{"formula": "rock-salt MgO", "case": "titanium-for-magnesium substitution (Ti_{Mg}), charge 0, spin 1, about C2h symmetry", "xc": "HSE06", "total magnesium spin population [electrons]": 0.06, "total oxygen spin population [electrons]": 0.26, "total titanium spin population [electrons]": 1.68}